Calculated properties

At the r2SCAN+rVV10 level, Mg2Pd3O8 (P6_3mc) shows a calculated direct band gap of 1.153 eV.
According to PBEsol, Cd6Se5Te (R3) (+1% uniaxial deformation along [0001]) has a calculated bandgap of 0.45 eV.
According to LDA, Al2O2Se (I4/mmm) has a lowest optical phonon frequency at Γ (imaginary shown as negative) of -95.03 cm⁻¹.
At the MS2 level, LaScO3 (lanthanum scandate) (R-3c) shows a directionally averaged hole effective mass (harmonic mean) of 0.872 m_e.
At the PBEsol level, ScTaO4 (scandium tantalate) (Pc) (at p = 6 GPa) (remark: without LO-TO splitting) shows a maximum zone-center phonon frequency (no LO-TO splitting) of 806 cm⁻¹.
At the PET-MAD-S 1.6 (machine-learned potential) level, Sn8S3Se5 (C2/m) shows a lowest optical phonon frequency at Γ (imaginary shown as negative) of -81.41 cm⁻¹.
According to PBE, ZnAl2 (P-3m1) (ε_biax = -1% in the (0001) plane) (remark: doubtful: the k-mesh, or the interpolation on it, may be too coarse) has a c of 7.013 Å, a theoretical density of 4.170 g/cc, a longest Zn bond length in the first coordination shell of 2.829 Å and a strain along the (0001) plane normal of 0.314 %.
At the PBE level, Ge3Sn3N8 (Pm) shows a unit-cell parameter a of 8.493 Å, a lattice constant b of 3.285 Å, a c of 8.540 Å, a theoretical density of 5.477 g/cc, a mean nearest-neighbour (NN) spacing of 1.914 Å and a cell angle beta (conventional cell) of 119.2 degrees.
According to PBEsol, GaAl2PAs2 (Cm) has a theoretical density of 3.834 g/cc, a mean nearest-neighbour (NN) spacing of 2.396 Å, a unit-cell parameter a of 13.14 Å, a lattice constant b of 3.963 Å, a c of 5.599 Å and a cell angle beta (conventional cell) of 115.2 degrees.
At the PBE level, ZnFeO2 (P4/mmm) shows a magnetic moment per atom of 0.80 μ_B/atom.
At the CHGNet 0.3.0 (machine-learned potential) level, YbReMnSb2 (P3m1) (at p = 1 GPa) (remark: doubtful: it relaxed to a cell whose proportions differ from the given one's by over 8%) shows an atomic volume of 22.5 Å3/atom.
At the SevenNet-0 (machine-learned potential) level, Hg2AsI (R3m) shows an enthalpy of formation of -0.16 eV/atom.